Computed values

trigonal V₃HfS₃Se₅ (space group P3m1) | r2SCAN+D3(BJ) | formation energy -1.08 eV/atom